First-principles data

At the r2SCAN level, Rh on B's site in BN (F-43m) (remark: the spin is unsure) shows an on-site magnetic moment of Rh in the -2 charge state, integrated over the PAW sphere of 1.13 μB.